With HISS+SOC, we obtain for monoclinic AlSbO4 (P2_1, #4) a volume per atom of 20.3 A^3/atom.